At the r2SCAN meta-GGA level, LiGe2C4 (space group Amm2) shows a near-Fermi-level density of states (DOS, window half-width ≈ 0.2 eV) of 0.288 states/eV per atom. According to DFT-LDA, Cu2In3Sn (space group Amm2) (at 1.5 GPa) has a near-Fermi-level density of states (DOS, window half-width ≈ 0.2 eV) of 0.356 states/eV per atom. According to DFT (PBEsol), Cu3Si (space group P-6m2) has a near-Fermi-level density of states (DOS, window half-width ≈ 0.2 eV) of 0.324 states/eV per atom. According to optB88-vdW, W2Hf2N5 (space group C2/m) (+1.5% biaxial strain in the (001) plane) has a near-Fermi-level density of states (DOS, window half-width ≈ 0.2 eV) of 0.212 states/eV per atom. At the PBE+D3(BJ) level, ScTaSb2Cl2 (space group P2/m) (at 6 GPa) shows a near-Fermi-level density of states (DOS, window half-width ≈ 0.2 eV) of 0.496 states/eV per atom. At the DFT (PBEsol) level, Ir4ScSr (space group F-43m) (+4.5% biaxial strain in the (001) plane) shows a near-Fermi-level density of states (DOS, window half-width ≈ 0.2 eV) of 0.791 states/eV per atom, an E_strained − E_unstrained of 26.66 meV/atom and a mean biaxial stress (tension positive) of 4.972 GPa. According to WC, InRu2Ti (space group P4/mmm) has a near-Fermi-level density of states (DOS, window half-width ≈ 0.2 eV) of 0.720 states/eV per atom and a mean Fermi speed of 3.096 10⁵ m/s. At the optB88-vdW level, AuLi3 (space group P4/mmm) (remark: doubtful) shows a near-Fermi-level density of states (DOS, window half-width ≈ 0.2 eV) of 0.337 states/eV per atom and a mean Fermi speed of 8.325 10⁵ m/s. At the DFT (PBE) level, Mo2TaSc (space group P2/m) (+1% biaxial strain in the (001) plane) shows a near-Fermi-level density of states (DOS, window half-width ≈ 0.2 eV) of 0.997 states/eV per atom, a mean Fermi speed of 4.044 10⁵ m/s, an E_strained − E_unstrained of 2.688 meV/atom and a mean biaxial stress (tension positive) of 2.490 GPa. According to optB88-vdW, ZrSiGe2 (space group P3m1) has a near-Fermi-level density of states (DOS, window half-width ≈ 0.2 eV) of 0.473 states/eV per atom. According to DFT-LDA, Au3Ge (space group Fm-3m) (at 10 GPa) (remark: doubtful: the result may owe much to the strain of another method's geometry) has a near-Fermi-level density of states (DOS, window half-width ≈ 0.2 eV) of 0.176 states/eV per atom and a mean Fermi speed of 12.08 10⁵ m/s. According to TPSS, PdPtFeMn (space group Pmmm) (on the lattice of MnFePtNi) has a near-Fermi-level density of states (DOS, window half-width ≈ 0.2 eV) of 1.005 states/eV per atom, a mean Fermi speed of 3.419 10⁵ m/s, a DOS spin polarization near E_F of 32.45 % and a maximum spin magnetic moment on a single atom of 2.774 μB. According to r2SCAN meta-GGA, Nb3W (space group P4/mmm) (+1.6% biaxial strain in the (100) plane, other dimensions held) has a near-Fermi-level density of states (DOS, window half-width ≈ 0.2 eV) of 1.136 states/eV per atom, an E_strained − E_unstrained of 11.35 meV/atom and a mean biaxial stress (tension positive) of 6.367 GPa. At the DFT (PBEsol) level, KTiPCl (space group R3m) (-4.5% uniaxial strain along [0001], other dimensions held) shows a near-Fermi-level density of states (DOS, window half-width ≈ 0.2 eV) of 0.485 states/eV per atom, a mean Fermi speed of 1.054 10⁵ m/s, a DOS spin polarization near E_F of 79.74 %, a maximum spin magnetic moment on a single atom of 0.664 μB, an E_strained − E_unstrained of 12.95 meV/atom and a uniaxial stress σ (positive in tension) of -4.061 GPa. According to DFT (PBEsol), AlNi4Ti (space group F-43m) has a near-Fermi-level density of states (DOS, window half-width ≈ 0.2 eV) of 0.869 states/eV per atom. According to r2SCAN meta-GGA, T′-phase lanthanum cuprate (remark: doubtful) has a near-Fermi-level density of states (DOS, window half-width ≈ 0.2 eV) of 0.105 states/eV per atom. At the revTPSS level, Cu3Au-type Cu3Pt (at 2.5 GPa) (remark: doubtful) shows a near-Fermi-level density of states (DOS, window half-width ≈ 0.2 eV) of 0.457 states/eV per atom and a mean Fermi speed of 5.235 10⁵ m/s. At the DFT (PBE) level, WTaS2Se2 (space group P-6m2) (+0.8% uniaxial strain along [11-20]) shows a near-Fermi-level density of states (DOS, window half-width ≈ 0.2 eV) of 0.436 states/eV per atom. At the SCAN level, Pt2Pd3Ge2Sn3 (space group P3m1) shows a near-Fermi-level density of states (DOS, window half-width ≈ 0.2 eV) of 0.450 states/eV per atom. At the rev-vdW-DF2 level, FePTe3 (space group C2/m) shows a near-Fermi-level density of states (DOS, window half-width ≈ 0.2 eV) of 0.493 states/eV per atom. According to revPBE, Pt2LaGe2 (space group I4/mmm) (at 8 GPa) has a near-Fermi-level density of states (DOS, window half-width ≈ 0.2 eV) of 0.613 states/eV per atom. At the LAK level, hexagonal AlPdY (space group P-62m) shows a near-Fermi-level density of states (DOS, window half-width ≈ 0.2 eV) of 0.638 states/eV per atom. According to DFT (PBEsol), GeBiSbTe4 (space group R3m) (-1% biaxial strain in the (0001) plane) (remark: doubtful) has a near-Fermi-level density of states (DOS, window half-width ≈ 0.2 eV) of 0.239 states/eV per atom. According to DFT (PBE), Fe2Pt3Pd3 (space group P4mm) (-0.75% biaxial strain in the (001) plane) has a near-Fermi-level density of states (DOS, window half-width ≈ 0.2 eV) of 1.027 states/eV per atom, a DOS spin polarization near E_F of -40.34 %, a maximum spin magnetic moment on a single atom of 3.272 μB, an E_strained − E_unstrained of 1.289 meV/atom and a mean biaxial stress (tension positive) of -1.804 GPa. At the DFT (PBEsol) level, AIS (space group R-3m) shows a near-Fermi-level density of states (DOS, window half-width ≈ 0.2 eV) of 0.148 states/eV per atom. According to DFT (PBE), a sheet of TaSnS4 has a near-Fermi-level density of states (DOS, window half-width ≈ 0.2 eV) of 0.422 states/eV per atom. According to DFT (PBEsol), BiMgScSb (space group P4/nmm) has a near-Fermi-level density of states (DOS, window half-width ≈ 0.2 eV) of 0.587 states/eV per atom. At the DFT (PBEsol) level, CoZrN2 (space group R-3m) (remark: not the ground state) shows a near-Fermi-level density of states (DOS, window half-width ≈ 0.2 eV) of 0.638 states/eV per atom, a mean Fermi speed of 2.835 10⁵ m/s, a DOS spin polarization near E_F of 79.58 % and a maximum spin magnetic moment on a single atom of 0.786 μB. At the vdW-DF2 level, Ru3Co (space group Pmm2) shows a near-Fermi-level density of states (DOS, window half-width ≈ 0.2 eV) of 1.190 states/eV per atom, a DOS spin polarization near E_F of -1.23 % and a maximum spin magnetic moment on a single atom of 0.975 μB. At the r2SCAN meta-GGA level, titanium aluminide (space group P4/nmm) (-0.5% uniaxial strain along [100]) shows a near-Fermi-level density of states (DOS, window half-width ≈ 0.2 eV) of 0.905 states/eV per atom, a mean Fermi speed of 2.597 10⁵ m/s, an E_strained − E_unstrained of 0.274 meV/atom and a uniaxial stress σ (positive in tension) of -0.827 GPa. At the r2SCAN meta-GGA level, Ni2PAs (space group C2/m) (+0.8% biaxial strain in the (100) plane) shows a near-Fermi-level density of states (DOS, window half-width ≈ 0.2 eV) of 0.411 states/eV per atom. According to DFT (PBEsol), Ti6IrAu (space group Pm-3) has a near-Fermi-level density of states (DOS, window half-width ≈ 0.2 eV) of 1.220 states/eV per atom.